Computed values

Compound  Symmetry  Method  Remark  Electron effective mass [m_e]
Al4NPAs2  I-4  TASK  -  0.26
CdMg2STe2  C222  SOGGA  -  0.12
MgCu2SnSSe3  Cm  DFT-r2SCAN  -  0.09
CuCdAlS3  Cm  DFT-r2SCAN  -  0.21
Ag2CuGaF6  C2/m  MGGAC  -  0.92
K2Li2ZrTe4  C222  rev-vdW-DF2  -  0.97
SnPb3Se2Te2  R3m  DFT-r2SCAN  -  0.14
Mg6PbO8  Fm-3m  TASK  -  0.48
MgZnHg4Se4Te2  Cm  DFT-r2SCAN  doubtful: the gap is so narrow that the bands may be inverted  0.04
KBaYWO6  F-43m  DFT-r2SCAN  doubtful  0.68
Al2B3N4P  Imm2  DFT-r2SCAN  doubtful  0.50
TlAlPAs  R3m  SG4  doubtful: the gap is so narrow that the bands may be inverted  0.02
CsRbLiAlH6  P3m1  PBEsol+D3(BJ)  -  0.40
In2B2O4SeS  Cm  DFT-PBEsol  doubtful  0.34
CdBe3SeTe3  Amm2  DFT-HSE06  -  0.23
Hf2SnPtS8  P3m1  DFT-r2SCAN  -  0.56
CsNa2CuO2  I4/mmm  AM05  -  0.52
InAl3As2Sb2  R3m  r²SCAN+SOC  -  0.11
CsHF  C2/m  DFT-HSE06  doubtful  1.65
La2GaFeO6  R-3  DFT (LDA)  not the ground state  3.25
CaAlGa3O7  P1  DFT-r2SCAN  -  0.39
Fr2NaInF6  Fm-3m  r²SCAN+D4+SOC  -  0.47
Hg3Mg5S5Se3  P3m1  DFT-r2SCAN  -  0.14
Na5LiO6  R32  DFT-HSE06  -  0.61